Computed values

SnCuAuAg (P3m1), under biaxial strain of -1% in the (0001) plane / r2SCAN (remark: doubtful) / strain energy: 2.190 meV per atom
Pb₄SeS₃ (Pm3̄m), under biaxial strain of +1.2% in the (001) plane / PBE / strain energy: 3.223 meV per atom / average in-plane stress (σxx + σyy)/2 (tensile > 0): 1.518 GPa
WTiO₅ (Amm2), under biaxial strain of +3% in the (010) plane / LDA / strain energy: 31.90 meV per atom / average in-plane stress (σxx + σyy)/2 (tensile > 0): 13.05 GPa
ZnMgNF (P6̄m2), under biaxial strain of -1% in the (0001) plane / SevenNet-0 (machine-learned potential) / strain energy: 1.890 meV per atom / average in-plane stress (σxx + σyy)/2 (tensile > 0): -2.480 GPa
InGaBi₂S₆ (P6̄m2), +3% [0001] uniaxial strain, lateral dimensions fixed / SevenNet-0 (machine-learned potential) / strain energy: 5.230 meV per atom / applied uniaxial stress (σ > 0 for tension): 2.113 GPa
Sn₄S₇Se (P3m1), ε_biax = +2.4% in the (0001) plane, all other strains zero / PBE+D3(BJ) / strain energy: 11.80 meV per atom / average in-plane stress (σxx + σyy)/2 (tensile > 0): 3.336 GPa
Ga2AlAs3 (Imm2), +2% uniaxial strain along [010] / PBE+D4 / strain energy: 2.993 meV per atom / applied uniaxial stress (σ > 0 for tension): 2.087 GPa
TiHfSe₂Te₂, sheet, uniaxial strain of +1.2% in the sheet plane, transverse to the shortest primitive vector / PET-OMat-S (machine-learned potential) / strain energy: 0.869 meV per atom / uniaxial stress (tension positive): 0.566 N/m
MgZnO2 (P3m1), +1.6% biaxial strain in the (0001) plane / PET-MAD-S 1.6 (machine-learned potential) / strain energy: 3.642 meV per atom / average in-plane stress (σxx + σyy)/2 (tensile > 0): 2.988 GPa
PbMg (P4/mmm), ε_biax = +3.6% in the (001) plane, all other strains zero / PBE (remark: doubtful) / strain energy: 17.52 meV per atom
NbTaP₂ (Imm2), uniaxial strain ∥ [010]: +2.25% / PBE / strain energy: 5.885 meV per atom / applied uniaxial stress (σ > 0 for tension): 5.248 GPa
Ge2Si (I-4m2), +2% biaxial strain in the (110) plane / LDA / strain energy: 7.551 meV per atom / average in-plane stress (σxx + σyy)/2 (tensile > 0): 2.734 GPa
HfTiCN (Pm), +1.6% [001] uniaxial strain, lateral dimensions fixed / MACE-MPA-0 (machine-learned potential) / strain energy: 4.292 meV per atom / applied uniaxial stress (σ > 0 for tension): 7.581 GPa
SrCaTi2O6 (Cmmm), +2% biaxial strain in the (001) plane, other dimensions held / rigid-ion Morse (force field) / strain energy: 10.28 meV per atom / average in-plane stress (σxx + σyy)/2 (tensile > 0): 6.710 GPa
Hf3N4 (I-43d), +2.4% biaxial strain in the (001) plane, other dimensions held / PBEsol (remark: doubtful) / strain energy: 15.95 meV per atom
Mg2ZnO3 (P-3m1), +2% biaxial strain in the (0001) plane, other dimensions held / LDA / strain energy: 9.445 meV per atom / average in-plane stress (σxx + σyy)/2 (tensile > 0): 8.326 GPa
SnHfSe₄ (P3̄m1), ε_biax = +1.6% in the (0001) plane, all other strains zero / MACE-MPA-0+D3(BJ) (machine-learned potential) / strain energy: 4.982 meV per atom / average in-plane stress (σxx + σyy)/2 (tensile > 0): 1.904 GPa
palladium monoselenide (PdSe) (P6₃/mmc), +2% [0001] uniaxial strain, lateral dimensions fixed / PET-OMAD-S (machine-learned potential) / strain energy: 3.911 meV per atom / applied uniaxial stress (σ > 0 for tension): 3.467 GPa
nevskite (BiSe) (P-3m1), -4.5% biaxial strain in the (0001) plane, other dimensions held / PBE+D3(BJ) (remark: doubtful) / strain energy: 45.29 meV per atom
BiCuSeO (P4/nmm), -1% biaxial strain in the (110) plane / vdW-DF / strain energy: 1.410 meV per atom / average in-plane stress (σxx + σyy)/2 (tensile > 0): -1.175 GPa
CeB₃C₃ (R3m), under biaxial strain of -3% in the (0001) plane / PBEsol / strain energy: 10.62 meV per atom / average in-plane stress (σxx + σyy)/2 (tensile > 0): -6.671 GPa
MoW (Cmme), under biaxial strain of -0.8% in the (001) plane / r2SCAN (remark: doubtful) / strain energy: 3.067 meV per atom
Hf4PtSi3 (Pm), +3% biaxial strain in the (001) plane / PET-OMat-S (machine-learned potential) / strain energy: 23.14 meV per atom / average in-plane stress (σxx + σyy)/2 (tensile > 0): 6.723 GPa
Cd₂STe (P3m1), uniaxial strain ∥ [112̄0]: -1% / PBE+D3 / strain energy: 0.315 meV per atom / applied uniaxial stress (σ > 0 for tension): -0.354 GPa